## Pa3Sb4 (I-43d), neutral Sb vacancy, 28-atom cell
PBEsol results
mean density of states in a window of roughly ±0.4 eV centred on EF: 2.451 states/eV per atom